Simulation summary

Sr5Rh14B10 [#69]
functional: r²SCAN
minimum plasma energy ħω_p over all directions: 2.17 eV
largest principal plasma frequency: 2.79 eV
rms electron velocity at the Fermi level: 4.25 10⁵ m/s
resistivity scaling figure of merit ρ_0 × λ: 37.7 10⁻¹⁶ Ω m²
best-axis ρλ product: 30.0 10⁻¹⁶ Ω m²
ρλ figure of merit along the least favorable axis: 49.5 10⁻¹⁶ Ω m²